Formula & Symmetry & Theory & Atomic volume [Å³/atom] \\
\hline
Ag₂SiSeS₂ & Cmc2₁ & HSE06+D3 & 21.7 \\
VTcAl & I4mm & r2SCAN & 14.1 \\